Calculated properties

Within HSE06 hybrid DFT, orthorhombic Ti3Ta(100) (space group Imm2, orthorhombic) (7.0 Å film) (remark: doubtful: it includes the strain energy of another functional's geometry) is found to have a surface energy γ of 2.20 J m⁻².